Calculated properties

[r2SCAN+rVV10] TiSTe (P-3m1): electronic DOS in a window of about ±0.2 eV centered on the Fermi energy = 0.375 states/eV per atom
[PBE] PbCdS2 (Cm): electronic DOS in a window of about ±0.2 eV centered on the Fermi energy = 0.047 states/eV per atom
[PBEsol] LiLaPbP₂ (Pmmm): electronic DOS in a window of about ±0.2 eV centered on the Fermi energy = 0.283 states/eV per atom
[LDA] WMo₂CrN₄ (P-3m1): electronic DOS in a window of about ±0.2 eV centered on the Fermi energy = 0.498 states/eV per atom
[PBE] Li₂SrGa₂ (I4/mmm), +3% biaxial strain in the (001) plane, other dimensions held: electronic DOS in a window of about ±0.2 eV centered on the Fermi energy = 0.318 states/eV per atom, strain energy = 8.212 meV atom⁻¹, average in-plane stress (σxx + σyy)/2 (tensile > 0) = 1.785 GPa
[PBEsol] LiAuB₂C₂ (P-3m1): electronic DOS in a window of about ±0.2 eV centered on the Fermi energy = 0.267 states/eV per atom
[WC] TiHfCN (R3m): electronic DOS in a window of about ±0.2 eV centered on the Fermi energy = 0.298 states/eV per atom, average vF = 6.695 10⁵ m/s
[PBEsol] HfSnS₂Se₂, 2D form, -0.8% biaxial strain in its plane: electronic DOS in a window of about ±0.2 eV centered on the Fermi energy = 0.151 states/eV per atom, strain energy = 1.420 meV atom⁻¹, avg. in-plane σ2D (tension > 0) = -0.663 N/m
[rev-vdW-DF2] TiPtSe₂Te₂ (P-3m1), at 4 GPa: electronic DOS in a window of about ±0.2 eV centered on the Fermi energy = 0.603 states/eV per atom, spin polarization near EF = 30.42 %, largest on-site spin moment = 0.242 μ_B
[PBEsol] Fe₆PdNi (P4/mmm), -3% biaxial strain in the (001) plane (remark: doubtful): electronic DOS in a window of about ±0.2 eV centered on the Fermi energy = 0.943 states/eV per atom, spin polarization near EF = -58.57 %
[PBEsol] D022 VNi₃, +0.5% uniaxial strain along [001]: electronic DOS in a window of about ±0.2 eV centered on the Fermi energy = 0.665 states/eV per atom, average vF = 2.734 10⁵ m/s, strain energy = 0.198 meV atom⁻¹, uniaxial stress (+ tensile, − compressive) = 1.141 GPa
[r²SCAN] Hg₂SSe (Amm2): electronic DOS in a window of about ±0.2 eV centered on the Fermi energy = 0.326 states/eV per atom, average vF = 5.647 10⁵ m/s
[PBEsol] Ti₂NbVN₄ (Pmmm): electronic DOS in a window of about ±0.2 eV centered on the Fermi energy = 0.548 states/eV per atom
[r²SCAN] ZrTi₃NbN₅ (I4mm): electronic DOS in a window of about ±0.2 eV centered on the Fermi energy = 0.384 states/eV per atom
[PBEsol] HfTiNbN₃ (I4mm), -0.5% uniaxial strain along [110]: electronic DOS in a window of about ±0.2 eV centered on the Fermi energy = 0.379 states/eV per atom, strain energy = 0.590 meV atom⁻¹, uniaxial stress (+ tensile, − compressive) = -3.123 GPa
[PBEsol] V₂O₂Se (I4₁md), on the lattice of V2O2Te: electronic DOS in a window of about ±0.2 eV centered on the Fermi energy = 0.866 states/eV per atom, spin polarization near EF = 46.08 %, largest on-site spin moment = 1.068 μ_B
[LDA] Ga₂NP (P-6m2) (remark: doubtful): electronic DOS in a window of about ±0.2 eV centered on the Fermi energy = 0.096 states/eV per atom
[TPSS] SrPd2Sb2 (I4/mmm), at 8 GPa: electronic DOS in a window of about ±0.2 eV centered on the Fermi energy = 0.348 states/eV per atom
[PBEsol] RhTe (rhodium monotelluride) (P6₃/mmc): electronic DOS in a window of about ±0.2 eV centered on the Fermi energy = 0.612 states/eV per atom, average vF = 5.150 10⁵ m/s, direction-averaged Drude plasma frequency = 5.850 eV, Drude plasma frequency for light polarized in the basal plane = 5.434 eV, ħω_p,c = 6.603 eV, ρ0λ averaged over transport directions = 10.06 10⁻¹⁶ Ω m²
[PBE] TaNBr (Cmmm), at 4 GPa: electronic DOS in a window of about ±0.2 eV centered on the Fermi energy = 0.411 states/eV per atom
[AM05] TaNbRu₂Co₂ (Imm2): electronic DOS in a window of about ±0.2 eV centered on the Fermi energy = 1.371 states/eV per atom
[revPBE] WTi₂CrN₄ (P-3m1), on the lattice of WMo2CrN4: electronic DOS in a window of about ±0.2 eV centered on the Fermi energy = 0.499 states/eV per atom, spin polarization near EF = -25.33 %, largest on-site spin moment = 1.657 μ_B
[PBE] HfZrN₂ (Pmma): electronic DOS in a window of about ±0.2 eV centered on the Fermi energy = 0.273 states/eV per atom
[LDA] TiS2 (P-3m1), +1% biaxial strain in the (0001) plane (remark: doubtful): electronic DOS in a window of about ±0.2 eV centered on the Fermi energy = 0.193 states/eV per atom